Computed values

Q: What does ωB97X-D3(BJ) give for gaseous Nb(tBu)Cl4⁻ (doublet, anion of: (tert-butyl)tetrachloroniobium)?
A: The Hirshfeld charge on Nb is 0.60 e, the t-butyl Hirshfeld charge is -0.31 e, the minimum Hirshfeld atomic charge q(Cl) is -0.34 e, the maximum Hirshfeld partial charge among the Cl atoms is -0.29 e, the Hirshfeld spin population on the Nb atom is 0.82 and the Hirshfeld spin population of the tBu ligand is 0.03.